First-principles data

reaction Hf(CH3O)(MeCp)2(NH)* → Hf(CH3O)(MeCp)2* + NH* on Hf/N-terminated HfN(100); rev-vdW-DF2; Hf-N distance in the transition state (breaking bond) 3.08 Å; magnitude of the transition state's imaginary frequency (rigid slab) 172 cm-1; net Bader charge on the adsorbate in the transition state -1.78 e; zero-point correction to the forward barrier -0.07 eV